{"formula": "bare MgO(100)", "case": "surface Mg atom (bonded to 4 O, and to F and C of the adsorbate; 0.1 Å above the adsorbate-free surface's top heavy atom) beside reacted CF2 (split into CO (with O from the slab, on Mg) and 2 × F (on Mg)), coverage 0.71 per nm²", "xc": "r2SCAN ΔSCF on r2SCAN+rVV10 geometries", "remark": "its lab check passed, but had no case like this; its calibration, in a metal, may not carry over; other products may be lower", "binding energy E_b of the magnesium 2p3/2 level with respect to the vacuum level of the surface without adsorbates (calibrated to one measured line) [eV]": 54.13}